## initially bare cubic TaN(100), then modified (added O: 5.2 per nm²), recoil ejection of N from the surface, primary knock-on atom N, 0.81 Å deeper than the outermost atom, 3 N–Ta bonds to the slab, directed along the normal toward vacuum, 0.77 nm² cell, 0 K
r2SCAN molecular dynamics results
remark: not checked against measurements; r2SCAN probably overstates the slab's magnetism
outward kinetic energy of the emitted nitrogen atom far from the surface, estimated for a recoil of 10.39 eV: 0.76 eV
outward kinetic energy of the emitted nitrogen atom far from the surface, estimated for a recoil of 11.58 eV: 2.40 eV